Simulation summary

Within r²SCAN, Sn4ZnPbS2Te4 (space group #8) is found to have a softest optical mode frequency at q = 0 (negative if unstable) of 30.77 1/cm.

Within GGA-PBEsol, Sc3CoIn2 (space group #123) (-2.4% (110) biaxial strain) is found to have a softest optical mode frequency at q = 0 (negative if unstable) of 73.72 1/cm.

Ti2Rh (space group #139) (-0.5% (100) biaxial strain) was studied in GGA-PBEsol, where its softest optical mode frequency at q = 0 (negative if unstable) equals 178.8 1/cm.

Within GFN1-xTB (tight binding), ordered AlP0.8Sb0.2 (space group #160) is found to have a softest optical mode frequency at q = 0 (negative if unstable) of 18.64 1/cm.

Rb2AuH5 (space group I4mm) (on the lattice of Cs2AuH5) was studied in r²SCAN, where its softest optical mode frequency at q = 0 (negative if unstable) equals 48.20 1/cm, its average high-frequency dielectric constant equals 2.743, its long-wavelength refractive index n∞ averaged over polarisation directions equals 1.656 and its signed birefringence (nε − nω) equals 0.176.

Within GGA-PBEsol, BAl2P2As (space group #119) is found to have a softest optical mode frequency at q = 0 (negative if unstable) of 91.80 1/cm.

ordered Sr0.5Ca0.5O2 (space group #5) (under biaxial strain of +3% in the (001) plane, other dimensions fixed) was studied in PET-OMat-S (machine-learned potential), where its softest optical mode frequency at q = 0 (negative if unstable) equals 116.7 1/cm.

Within HSE, K2ZnPbO4 (space group P2/m) (on the lattice of K2CdPbO4) is found to have a softest optical mode frequency at q = 0 (negative if unstable) of 34.58 1/cm.

Cs2GeCl5Br (space group #107) (+1.6% uniaxial deformation along [110], cell otherwise fixed) was studied in GGA-PBEsol, where its softest optical mode frequency at q = 0 (negative if unstable) equals 42.46 1/cm.

NaInS2 (space group I-42d) was studied in GGA-PBEsol, where its softest optical mode frequency at q = 0 (negative if unstable) equals 79.30 1/cm, its average high-frequency dielectric constant equals 4.639 and its long-wavelength refractive index n∞ averaged over polarisation directions equals 2.154.

Within PET-OMAD-S (machine-learned potential), ordered Cd0.6Mg0.4S0.2Te0.8 (space group #160) is found to have a softest optical mode frequency at q = 0 (negative if unstable) of 21.09 1/cm.

Within GGA-PBEsol, Ba2CdB2O6 (space group #12) is found to have a softest optical mode frequency at q = 0 (negative if unstable) of 86.58 1/cm, an average high-frequency dielectric constant of 3.667 and a long-wavelength refractive index n∞ averaged over polarisation directions of 1.915.

ZnCu3O4 (space group #25) was studied in rVV10 (remark: doubtful), where its softest optical mode frequency at q = 0 (negative if unstable) equals 87.19 1/cm.

Tl3Ga3S3Te2Se (space group P31m) was studied in rVV10, where its softest optical mode frequency at q = 0 (negative if unstable) equals 35.49 1/cm.

Within r²SCAN, In2Al5P3As4 (space group #160) (-3% strain applied along the [0001] axis) is found to have a softest optical mode frequency at q = 0 (negative if unstable) of 37.92 1/cm, an average high-frequency dielectric constant of 8.400 and a long-wavelength refractive index n∞ averaged over polarisation directions of 2.898.

ZrPtPdMg (space group #216) was studied in SevenNet-0 (machine-learned potential), where its softest optical mode frequency at q = 0 (negative if unstable) equals 54.90 1/cm.